Calculated properties

With SevenNet-l3i5 (machine-learned potential), we obtain for normal spinel Mg2SnO4 (Fd-3m, no. 227) a formation energy of -2.2 eV per atom.
Calculations on ScTaO4 (Cmc2_1, no. 36) with SevenNet-0 (machine-learned potential) yield a formation energy of -3.1 eV per atom.